Calculated properties

When BaSr₂Mn₂Si₄O₁₄ [C2] is calculated with r2SCAN+U and HSE06, the maximum longitudinal piezoelectric stress coefficient is 0.47 C m⁻², the largest longitudinal piezoelectric charge coefficient is 12.3 pC/N, the max. piezo charge constant d (shear mode) is 30.2 pC/N, the hydrostatic d coefficient magnitude is 1.1 pC/N, the maximum g33 over all directions is 139 mV m/N and the maximum piezoelectric coupling k² for the thickness mode is 1.7 %.
When CrW₂Se₂S₄ [R3m] is calculated with PBEsol+U, the maximum longitudinal piezoelectric stress coefficient is 0.73 C m⁻², the largest longitudinal piezoelectric charge coefficient is 6.3 pC/N, the max. piezo charge constant d (shear mode) is 9.8 pC/N, the hydrostatic d coefficient magnitude is 1.1 pC/N, the maximum g33 over all directions is 16.7 mV m/N and the maximum piezoelectric coupling k² for the thickness mode is 1.2 %.